Simulation summary

the study of a defect in HSE06 (with r2SCAN's lattice and size correction) run on Ga₂SiTe [I-42d], Sn replacing Ga finished: donor level below the CBM (HSE06) = 0.11 eV, HSE06 defect acceptor level above the VBM = 1.35 eV, deepest defect level from the nearest band edge (HSE06) = 0.11 eV